bilayer of GaSe-type Ga2SSe (Se-Ga-Ga-S from the bottom) on H-MoTe2 in AbA CaaC stacking, sites lettered from the bottom, anions in capitals, strained to a common lattice by HSE06-D3(BJ) on r2SCAN+rVV10 geometries (remark: not checked against measurements) => electrostatic potential step (vacuum above minus below) -137.1 mV
bilayer of H-MoSTe (Te-Mo-S from the bottom) on WSe2 midway between AbA BaB and AbA CbC stacking, sites lettered from the bottom, anions in capitals, strained to a common lattice by optB86b-vdW (remark: not checked against measurements) => electrostatic potential step (vacuum above minus below) -1372.7 mV
monolayer of SnS₂ stacked on an identically oriented ZrS₂ monolayer in the AbC BcA arrangement, sites lettered from the bottom, anions in capitals, strained to a common lattice by rev-vdW-DF2 (remark: not checked against measurements) => electrostatic potential step (vacuum above minus below) -71.4 mV, interlayer shear mode of rigid layers 14.7 cm-1, interlayer breathing mode of rigid layers 36.0 cm-1
antiparallel two-layer stack with H-MoTe₂ below, HfS₂ above and atomic planes ordered AbA BaC from the bottom up, sites lettered from the bottom, anions in capitals, strained to a common lattice by HSE06-D3(BJ) on r2SCAN+rVV10 geometries (remark: not checked against measurements) => electrostatic potential step (vacuum above minus below) -31.4 mV
a parallel bilayer of H-MoTe2 in AbA BcB stacking, under a vertical pressure of 8 GPa, sites lettered from the bottom, anions in capitals by optB86b-vdW (remark: not checked against measurements) => electrostatic potential step (vacuum above minus below) -127.9 mV, interlayer shear mode of rigid layers 31.8 cm-1, interlayer breathing mode of rigid layers 51.5 cm-1, splitting of the top two valence bands at K 172 meV, mean electrostatic potential at the upper layer's atoms minus the lower's -120.8 mV
antiparallel two-layer stack with H-MoTe₂ below, PtS₂ above and atomic planes ordered AbA BaC from the bottom up, sites lettered from the bottom, anions in capitals, strained to a common lattice by rev-vdW-DF2 (remark: not checked against measurements) => electrostatic potential step (vacuum above minus below) -334.6 mV, interlayer shear mode of rigid layers 16.8 cm-1, interlayer breathing mode of rigid layers 28.9 cm-1
multilayer MoS₂ (layers: 5, stacking: AbA CaC AcA CaC AbA), sites lettered from the bottom, anions in capitals by HSE06-D3(BJ) on r2SCAN+rVV10 geometries (remark: not checked against measurements) => electrostatic potential step (vacuum above minus below) 0.0 mV, out-of-plane 2D polarization (positive upward) 0.000 pC/m
parallel bilayer of GaSe-type AlTe on InSe in AbbA AbbA stacking, sites lettered from the bottom, anions in capitals, strained to a common lattice by rev-vdW-DF2 (remark: not checked against measurements) => electrostatic potential step (vacuum above minus below) 124.8 mV
WSSe/WSe₂ van der Waals bilayer (AbA BcB, upper layer ordered Se-W-S from the interface), sites lettered from the bottom, anions in capitals, strained to a common lattice by rev-vdW-DF2 (remark: not checked against measurements) => electrostatic potential step (vacuum above minus below) -758.6 mV, interlayer shear mode of rigid layers 15.1 cm-1, interlayer breathing mode of rigid layers 26.1 cm-1
antiparallel bilayer PtS₂ with AbC AcB stacking, under a vertical pressure of 1 GPa, sites lettered from the bottom, anions in capitals by optB86b-vdW (remark: not checked against measurements) => electrostatic potential step (vacuum above minus below) 121.3 mV, interlayer shear mode of rigid layers 23.2 cm-1, interlayer breathing mode of rigid layers 36.4 cm-1, mean electrostatic potential at the upper layer's atoms minus the lower's 112.1 mV
a 3-layer stack of WSe2 in AbA CaC AcA stacking, sites lettered from the bottom, anions in capitals by HSE06-D3(BJ) on r2SCAN+rVV10 geometries (remark: not checked against measurements) => electrostatic potential step (vacuum above minus below) 44.7 mV, out-of-plane 2D polarization (positive upward) 0.396 pC/m
bilayer of α-In2Se3 (fourfold side down) in AbBcA BaAcB stacking, sites lettered from the bottom, anions in capitals by rev-vdW-DF2 (remark: not checked against measurements; rough, as the gap is nearly or fully closed; a layer's own planes slip at some shifts, so it may keep its form only by symmetry) => electrostatic potential step (vacuum above minus below) -1884.5 mV, interlayer shear mode of rigid layers 12.5 cm-1, interlayer breathing mode of rigid layers 21.9 cm-1
a parallel bilayer of WS2 in AbA BcB stacking, sites lettered from the bottom, anions in capitals by optB86b-vdW (remark: not checked against measurements) => electrostatic potential step (vacuum above minus below) -57.2 mV, interlayer shear mode of rigid layers 17.2 cm-1, interlayer breathing mode of rigid layers 29.1 cm-1, splitting of the top two valence bands at K 64 meV, mean electrostatic potential at the upper layer's atoms minus the lower's -56.3 mV
vdW heterojunction of 1L SnS₂ on 1L HfS₂ with antiparallel AbC-AcB stacking order, sites lettered from the bottom, anions in capitals, strained to a common lattice by optB86b-vdW (remark: not checked against measurements) => electrostatic potential step (vacuum above minus below) 10.0 mV, interlayer shear mode of rigid layers 17.2 cm-1, interlayer breathing mode of rigid layers 32.8 cm-1
a bilayer of WSSe (S-W-Se from the bottom) midway between AbA BcB and AbA CaC stacking, sites lettered from the bottom, anions in capitals by optB86b-vdW (remark: not checked against measurements) => electrostatic potential step (vacuum above minus below) 1379.4 mV
MoSSe/WSe₂ van der Waals bilayer (AbA BcB, upper layer ordered Se-Mo-S from the interface), sites lettered from the bottom, anions in capitals, strained to a common lattice by optB86b-vdW (remark: not checked against measurements) => electrostatic potential step (vacuum above minus below) -824.3 mV, interlayer shear mode of rigid layers 16.8 cm-1, interlayer breathing mode of rigid layers 28.6 cm-1